Calculated properties

Formula & Symmetry & System & Functional & Remark & Surface energy [J/m2] \\
\hline
tetragonal MgTaN$_{2}$(101) surface & #141 & 7.7 Å thick & MACE-MPA-0 (machine-learned potential) & - & 2.01 \\
orthorhombic Mg$_{2}$SiO$_{4}$(010) surface & #70 & 11.6 Å thick & r2SCAN meta-GGA & - & 0.98 \\
orthorhombic Ir$_{5}$Rh$_{4}$(001) surface & #71 & 11.4 Å thick & rev-vdW-DF2 & doubtful: it includes the strain energy of another functional's geometry & 3.29 \\
tetragonal Pt$_{4}$Ni(110) surface & #87 & 12.9 Å thick & DFT-LDA & doubtful: it includes the strain energy of another functional's geometry & 2.92 \\
CaPdNiP2 & I-4m2 & (100) surface, 6.0 Å film & DFT (PBEsol) & - & 1.20 \\
orthorhombic TaRuSi(010) surface & #62 & 7.7 Å thick & HSE06 hybrid DFT & doubtful: it includes the strain energy of another functional's geometry & 3.19 \\
tetragonal In$_{2}$GaAs$_{2}$Sb(100) surface & #119 & 8.6 Å thick & r2SCAN meta-GGA & - & 0.50 \\
cubic MoMn$_{2}$Al(110) surface & #225 & 8.2 Å thick & r2SCAN meta-GGA & doubtful & 1.95 \\